DFT results

## Co₂Fe₃Ni in Cmmm, +1.5% uniaxial deformation along [100]
EAM (force field) results
remark: doubtful: it relaxed to a cell whose proportions differ from the given one's by over 8%
energy relative to the unstrained cell: 1.144 meV/atom
uniaxial stress, positive in tension: 2.206 GPa